Calculated properties

Hf5Si3 (P63/mcm), In substituting for Hf (15-fold site), 1 in 20 by OFR2 → DOS near EF (about ±0.4 eV) 0.512 states/eV per atom
Mg3BN3 (P63/mmc), V substituting for Mg (3-fold site), 1 in 24 by r2SCAN meta-GGA (remark: doubtful: the moment doesn't fit the electron count, so bands are partly filled on this k-mesh) → net spin magnetization integrated over the cell 2.875 Bohr magnetons, maximum atom-resolved spin moment 1.895 Bohr magnetons
monoclinic Zr3PbSrO8 (Cm) by HSE06 hybrid DFT → mean interatomic distance between strontium and its 6 nearest neighbouring atoms 2.562 Å, mean interatomic distance between lead and its 6 nearest neighbouring atoms 2.638 Å
PtPd9Ag2 (P4/mmm), neutral Ag vacancy, 24-atom cell, from the pure elements by HSE06 hybrid DFT (remark: doubtful: it includes the strain energy of another functional's geometry) → energy of formation 1.57 eV
Sc2IrAl (P4/mmm) by BEEF-vdW → average volume per atom 18.1 Å3/atom
tetragonal Rh5Ta4 (I4/mmm), (100) face, 4.2 Å thick film by r2SCAN meta-GGA → DOS near EF (about ±0.2 eV) 0.745 states/eV per atom
monoclinic BiO2 (C2/c), (110) face, 5.9 Å thick film by r2SCAN meta-GGA → surface energy per unit area 1.06 J m⁻²
orthorhombic YbCsI3 (Pnma), (001) face, 4.2 Å thick film by HSE06 hybrid DFT (remark: 4f levels left out) → electron affinity 2.32 eV
tetragonal PrNaO2 (I41/amd) by TASK → maximum atom-resolved spin moment 1.866 Bohr magnetons
Ba4Fe3PbO12 (Im-3m), La substituting for Ba, 1 in 8 by N12 → DOS near EF (about ±0.4 eV) 0.373 states/eV per atom, net spin magnetization integrated over the cell 21.92 Bohr magnetons, maximum atom-resolved spin moment 2.878 Bohr magnetons
monoclinic ordered Hf0.6Zr0.4S0.4Se1.6 (Cm), free-standing 2D crystal, 2-layer slab by r2SCAN+D3(BJ) → cleaving energy 0.36 J m⁻²
orthorhombic Hf4BN2 (Cmcm) by HSE06 hybrid DFT (remark: doubtful: the average over energy may be far from the value at the Fermi level itself, and can even change the other way) → DOS near EF (about ±0.4 eV) 0.259 states/eV per atom
orthorhombic SnNaBr3 (Cmc21), free-standing 2D crystal, 1 ML by DFT-LDA → electron affinity 4.38 eV
MgCdSSe (P3m1), As substituting for S (next to 3 Cd and 1 Mg), 1 in 8 by M11 → computed width of the largest electronic gap close to EF 2.527 eV, computed highest occupied to lowest unoccupied eigenvalue gap 0.000 eV, maximum atom-resolved spin moment 0.329 Bohr magnetons
RuB, (10-10) film, about 12 Å thick by GGA-PBEsol → unit cell dimension a 2.837 Å, unit cell dimension b 5.734 Å, average nearest-neighbor distance ⟨dNN⟩ 2.125 Å, separation of the outermost nuclei along the surface normal 10.98 Å
Ir3Cu4Al3 (P2/m) by PET-OMat-S (machine-learned potential) → lowest ω_opt(Γ) (< 0 if imaginary) 64.74 cm-1
L12 Pd3Fe (Pm-3m), Ta-for-Pd substitution, 1 in every 24 substituted by MGGAC → maximum atom-resolved spin moment 3.518 Bohr magnetons
cubic TiNaCs2Br6 (Fm-3m) by PET-OMat-S (machine-learned potential) (remark: without LO-TO splitting) → highest-frequency Γ mode without LO–TO splitting 226 cm-1
LaPt6Ge3Si (P-6m2), Au substituting for Pt (11-fold site), 1 in 18 by r2SCAN meta-GGA → substitution energy E_sub 1.24 eV
cubic CdLiRb2F6 (Fm-3m), neutral F interstitial, 40-atom cell, μi = μi(pure element) by DFT-LDA (remark: doubtful: it includes the strain energy of another functional's geometry) → energy of formation -0.07 eV
tetragonal ordered Ta0.5Nb0.5W2Mo5 (P4/mmm) by DFT-LDA (remark: doubtful: it includes the strain energy of another functional's geometry) → enthalpy of formation -0.06 eV per atom
trigonal ordered Sn0.6Ge0.4Se2 (P-3m1), Ga-for-Sn substitution (site 2 of 2), 1 in every 9 substituted by rVV10 → DOS near EF (about ±0.4 eV) 0.413 states/eV per atom
monoclinic Sn4CoMn (C2/m), Ni-for-Co substitution, 1 in every 4 substituted by r2SCAN meta-GGA (remark: doubtful) → substitution energy E_sub -0.15 eV
InSbSe2 (R-3m), (10-10) surface, 4.8 Å film by GGA-PBEsol → surface energy per unit area 0.30 J m⁻²